1. gas-phase abstraction Rh(Me-amd)(CO)2 + H → Rh(CH3NC(CH2)NCH3)(CO)2 + H2, Me-amd: N,N'-dimethylacetamidinate: transition-state theory with Eckart tunneling on r2SCAN-D4//ωB97X-D3(BJ) (remark: not checked against measurements) base-10 logarithm of the limiting high-pressure rate constant k_∞ in cm³ molecule⁻¹ s⁻¹ at 100 °C -11.7, base-10 logarithm of the limiting high-pressure rate constant k_∞ in cm³ molecule⁻¹ s⁻¹ at 200 °C -11.6, base-10 logarithm of the limiting high-pressure rate constant k_∞ in cm³ molecule⁻¹ s⁻¹ at 300 °C -11.5, base-10 logarithm of the limiting high-pressure rate constant k_∞ in cm³ molecule⁻¹ s⁻¹ at 400 °C -11.4
2. gas-phase silylation Ni(CH2CHCH2)Cp + SiH4 → Ni(SiH3)Cp + CH3CHCH2: transition-state theory with Eckart tunneling on PBE0-D3(BJ)//ωB97X-D3(BJ) (remark: not checked against measurements; part of the path wasn't followed, so the barrier may be higher; needs a change of spin, so may be far slower) log₁₀ k_∞ at 100 °C (singlet PES, k_∞ in cm³ molec⁻¹ s⁻¹) -23.0, log₁₀ k_∞ at 200 °C (singlet PES, k_∞ in cm³ molec⁻¹ s⁻¹) -20.8, log₁₀ k_∞ at 300 °C (singlet PES, k_∞ in cm³ molec⁻¹ s⁻¹) -19.4, log₁₀ k_∞ at 400 °C (singlet PES, k_∞ in cm³ molec⁻¹ s⁻¹) -18.3
3. gas-phase addition of N₂H₄ to MoOF₄ to form Mo(NH₂NH)(OH)F₄: transition-state theory with Eckart tunneling on PBE0-D3(BJ)//ωB97X-D3(BJ) (remark: not checked against measurements; may be far slower at low pressure) base-10 logarithm of the limiting high-pressure rate constant k_∞ in cm³ molecule⁻¹ s⁻¹ at 100 °C -21.8, base-10 logarithm of the limiting high-pressure rate constant k_∞ in cm³ molecule⁻¹ s⁻¹ at 200 °C -20.6, base-10 logarithm of the limiting high-pressure rate constant k_∞ in cm³ molecule⁻¹ s⁻¹ at 300 °C -19.6, base-10 logarithm of the limiting high-pressure rate constant k_∞ in cm³ molecule⁻¹ s⁻¹ at 400 °C -18.9
4. gas-phase abstraction from Ta(CH₃)₃Cl₂ by SiH₃ to form Ta(CH₃)₃Cl and SiH₃Cl: transition-state theory with Eckart tunneling on PBE0-D3(BJ)//ωB97X-D3(BJ) (remark: not checked against measurements; part of the path wasn't followed, so the barrier may be higher; overstated, as the saddle lies below the reactants; strong spin-orbit coupling is left out) base-10 logarithm of the limiting high-pressure rate constant k_∞ in cm³ molecule⁻¹ s⁻¹ at 100 °C -11.9, base-10 logarithm of the limiting high-pressure rate constant k_∞ in cm³ molecule⁻¹ s⁻¹ at 200 °C -12.2, base-10 logarithm of the limiting high-pressure rate constant k_∞ in cm³ molecule⁻¹ s⁻¹ at 300 °C -12.3, base-10 logarithm of the limiting high-pressure rate constant k_∞ in cm³ molecule⁻¹ s⁻¹ at 400 °C -12.4